Simulation summary

[HISS] Mg3La3PdAu2(10-10) surface (P-62m), 20.1 Å film: work function Φ = 2.89 eV